Simulation summary

When monoclinic Na$_{2}$Li$_{4}$AcScP$_{4}$ (C2/m, #12) is calculated with HSE06, the average distance from Ac to its 6 nearest neighbors is 3.053 Å and the average distance from Sc to its 6 nearest neighbors is 2.919 Å.